At the rev-vdW-DF2//r²SCAN+rVV10 level, the removal of one surface atom as Zr(g) on initially bare ZrN(100), after adsorbing 9.5 O per nm² (0.84 nm² cell) (remark: not checked against measurements; a rebuilt layer, which a real surface needn't reach; an upper bound; the slab may be too thin) shows a ΔE_rem (minimum over sites found, any ligands supplied by the surface) of 11.89 eV.
According to HSE06//r²SCAN+rVV10, the removal of one surface atom as NH3(g) on restructured clean β-Si3N4(0001) after a surface uptake of 9.3 HF nm⁻² (A = 1.50 nm² per surface cell) (remark: not checked against measurements; a rebuilt layer, which a real surface needn't reach; an upper bound) has a ΔE_rem (minimum over sites found, any ligands supplied by the surface) of 0.30 eV.
According to RPBE//r²SCAN+rVV10, the removal of one surface atom as Rh(g) on initially unpassivated rhodium (100) surface with hydrogen adsorbed to an areal density of 13.9 atoms/nm² (A = 1.15 nm² per surface cell) (remark: not checked against measurements; an upper bound; r2SCAN+rVV10's magnetism here may be an artefact) has a ΔE_rem (minimum over sites found, any ligands supplied by the surface) of 6.16 eV.
At the RPBE//r²SCAN+rVV10 level, the removal of one surface atom as WBr5(g) on initially unpassivated tungsten (110) surface with bromine adsorbed to an areal density of 14.2 atoms/nm² (A = 0.85 nm² per surface cell) (remark: not checked against measurements; a rebuilt layer, which a real surface needn't reach; an upper bound) shows a ΔE_rem (minimum over sites found, any ligands supplied by the surface) of -2.21 eV.
At the rev-vdW-DF2//r²SCAN+rVV10 level, the removal of one surface atom as CuCl(g) on initially bare Cu2O(111), after replacing 0.8 O per nm² by 2 Cl each (1.24 nm² cell) (remark: not checked against measurements; a rebuilt layer, which a real surface needn't reach; an upper bound; its electronic state is in doubt) shows a ΔE_rem (minimum over sites found, any ligands supplied by the surface) of 3.06 eV.
According to RPBE//r²SCAN+rVV10, the removal of one surface atom as SiI3(g) on initially bare Si(111), with adatoms and rest atoms (2×2), after adsorbing 10.4 I per nm² (1.53 nm² cell) (remark: not checked against measurements; a rebuilt layer, which a real surface needn't reach; an upper bound) has a ΔE_rem (minimum over sites found, any ligands supplied by the surface) of -0.18 eV.
At the rev-vdW-DF2//r²SCAN+rVV10 level, the removal of one surface atom as H2O(g) on reorganized amorphous SiO2 surface with fluorine after HF adsorption to a coverage of 4.1 nm⁻² (A = 1.45 nm² per surface cell) (remark: not checked against measurements; a rebuilt layer, which a real surface needn't reach; an upper bound; one patch of a glass that a learned potential made) shows a ΔE_rem (minimum over sites found, any ligands supplied by the surface) of 0.78 eV.
At the HSE06//r²SCAN+rVV10 level, the removal of one surface atom as SiBr4(g) on initially bare Si0.5Ge0.5(100), with buckled dimers (p(2×2)), after adsorbing 13.1 Br per nm² (1.23 nm² cell) (remark: not checked against measurements; a rebuilt layer, which a real surface needn't reach; an upper bound; one random arrangement of the alloy) shows a ΔE_rem (minimum over sites found, any ligands supplied by the surface) of -0.50 eV.
According to r²SCAN+rVV10, the removal of one surface atom as TaCl5(g) on initially bare cubic TaN(100) with 2.6 N per nm² removed and 3 Cl put in place of each (A = 0.77 nm² per surface cell) (remark: not checked against measurements; an upper bound; r2SCAN+rVV10's magnetism here may be an artefact; the starting surface has a lower form) has a ΔE_rem (minimum over sites found, any ligands supplied by the surface) of 6.73 eV.
According to RPBE//r²SCAN+rVV10, the removal of one surface atom as GeF4(g) on initially bare rutile GeO2(110), after adsorbing 3.7 HF per nm² (1.07 nm² cell) (remark: not checked against measurements; an upper bound; sensitive to the slab's thickness) has a ΔE_rem (minimum over sites found, any ligands supplied by the surface) of 2.96 eV.
At the r²SCAN+rVV10 level, the removal of one surface atom as GeCl4(g) on H-passivated Ge(110) (one H per top Ge atom) in which 6.6 H/nm² have been swapped for Cl (A = 1.36 nm² per surface cell) (remark: not checked against measurements; an upper bound) shows a ΔE_rem (minimum over sites found, any ligands supplied by the surface) of 3.38 eV.
At the r²SCAN+rVV10 level, the removal of one surface atom as CoCl3(g) on initially bare CoSi2(111), ending in a Si-Co-Si trilayer, after adsorbing 8.2 Cl per nm² (1.10 nm² cell) (remark: not checked against measurements; an upper bound) shows a ΔE_rem (minimum over sites found, any ligands supplied by the surface) of 7.15 eV.